{"formula": "Ta3Te", "sg": "P21/m", "xc": "r2SCAN", "bulk modulus [GPa]": 39}